According to HSE06, N on As's site next to a vacancy of Ga in zinc-blende GaAs (F-43m) (charge -2, spin 1/2, about C1 symmetry, nucleus: Ga with 4 As at 2.44 to 2.47 Å, 2.44 Å from the atom with the most spin) (remark: the isotropic part lacks core polarization) has an isotropic hf interaction constant a of ⁶⁹Ga of -38.7 MHz and a b(⁶⁹Ga) (axial hf term, A∥ = a + 2b) of 2.31 MHz.

According to ωB97M-V//ωB97X-D3(BJ), the gas-phase dissociative ionization e⁻ + GaMe2(nPr) → GaMe(nPr) + CH3⁺ + 2 e⁻ (remark: not checked against measurements) has a thermochemical onset at 0 K of 12.98 eV.

According to r2SCAN+rVV10, 5-atom platinum cluster on the (111) surface of copper (unreacted with the surface) (remark: this method missed its lab check; a larger cell may hold a lower, longer shape) has an energy of the heaped or upright form less the flat-lying form of 1.27 eV.

According to PBEsol on r2SCAN geometries, an In atom inserted into amorphous Ta₂O₅ (charge +3, Fermi level at mid-gap, mean over cells' lowest sites) (remark: not checked against measurements; a learned potential made the glass) has an insertion energy relative to bulk In of -1.12 eV and a solution energy (atomic In reference) of -3.85 eV.